Within HSE06, As₄BeGeMgSi in I4̄, no. 82 is found to have a Debye temperature from elastic wave velocities of 374.8 K. Within PBEsol, TaNiIr2 in I-4m2 is found to have a Debye temperature from elastic wave velocities of 371.7 K. Within PBEsol, LiRhTe₂ in P3̄m1, no. 164 is found to have a Debye temperature from elastic wave velocities of 257.4 K. Within HSE06, B₂BaO₃S₃Zr in P1, no. 1 is found to have a Debye temperature from elastic wave velocities of 348.4 K. Ag₂AlGeSr in Imm2, no. 44 was studied in PBEsol, where its Debye temperature from elastic wave velocities equals 251.2 K. Within PBEsol, HgS₄Se₄Zn₇ in P3m1, no. 156 is found to have a Debye temperature from elastic wave velocities of 274.6 K. Within HSE06, Al₃V₂ in C2/m, no. 12 is found to have a Debye temperature from elastic wave velocities of 656.9 K. Within r2SCAN, AsLa₂Se in P4/mmm, no. 123 is found to have a Debye temperature from elastic wave velocities of 280.8 K. Within HISS, ordered PdIn₀.₅Ga₀.₅ in P4/mmm, no. 123 is found to have a Debye temperature from elastic wave velocities of 272.4 K. CuPb₂S₃ in Immm, no. 71 was studied in HSE12, where its Debye temperature from elastic wave velocities equals 224.2 K. Within HSE06, Nb₂Ni in I4/mcm, no. 140 is found to have a Debye temperature from elastic wave velocities of 352.2 K. B₄Co₆GdLa in P6/mmm, no. 191 was studied in MACE-MPA-0 (machine-learned potential), where its Debye temperature from elastic wave velocities equals 507.1 K. BeSTe₂Zn₂ in P6₃mc, no. 186 was studied in PBEsol, where its Debye temperature from elastic wave velocities equals 281.3 K. Within HSE06, Au₂BaGa in R3̄m, no. 166 is found to have a Debye temperature from elastic wave velocities of 160.6 K. HgSeTe₃Zn₃ in Pmm2, no. 25 was studied in LDA, where its Debye temperature from elastic wave velocities equals 209.2 K. CoSiZn in P2₁/m, no. 11 was studied in PBEsol, where its Debye temperature from elastic wave velocities equals 464.8 K. Within PBEsol, GaI₅Rb₄ in I4, no. 79 is found to have a Debye temperature from elastic wave velocities of 110.0 K. HfNbSnTi in P4mm, no. 99 was studied in PBEsol, where its Debye temperature from elastic wave velocities equals 295.4 K. Within PET-OMAD-S (machine-learned potential), Br₂ClSrTl in P2₁/m, no. 11 is found to have a Debye temperature from elastic wave velocities of 119.2 K. Within rVV10, CdSnO₃ (cadmium metastannate) in C2/m, no. 12 is found to have a Debye temperature from elastic wave velocities of 222.2 K. Within PBEsol, AuH₅K₂ in I4mm, no. 107 is found to have a Debye temperature from elastic wave velocities of 198.4 K. Within BEEF-vdW, HfS₄Si in I4₁/amd, no. 141 is found to have a Debye temperature from elastic wave velocities of 378.1 K. ordered Hf₀.₇₅Zr₀.₂₅C in Pmmm, no. 47 was studied in PBEsol, where its Debye temperature from elastic wave velocities equals 576.1 K. Ba₂O₆TlV in I4/m, no. 87 was studied in r2SCAN (remark: doubtful), where its Debye temperature from elastic wave velocities equals 420.5 K. Hf₂InLi in P4/mmm, no. 123 was studied in PBEsol, where its Debye temperature from elastic wave velocities equals 239.4 K. Within PBEsol, HgMg₃Se₃Te in P3m1, no. 156 is found to have a Debye temperature from elastic wave velocities of 185.5 K. CsRbS₄Y₂ in P6̄m2, no. 187 was studied in PBEsol+SOC, where its Debye temperature from elastic wave velocities equals 288.2 K. Within PET-OMAD-S (machine-learned potential), Al₃AsP₂ in C2/m, no. 12 is found to have a Debye temperature from elastic wave velocities of 423.2 K. Ca₄Mg₄SSeTe₆ in Pm, no. 6 was studied in PET-MAD-S 1.6 (machine-learned potential), where its Debye temperature from elastic wave velocities equals 162.9 K. ordered Cs₀.₅K₀.₅H in R3m, no. 160 was studied in PBEsol+D4, where its Debye temperature from elastic wave velocities equals 194.3 K. Zr5NbC2N4 in Amm2 was studied in PBEsol, where its Debye temperature from elastic wave velocities equals 484.4 K. Se₂Sr₃Te in P3̄m1, no. 164 was studied in PBEsol, where its Debye temperature from elastic wave velocities equals 244.9 K.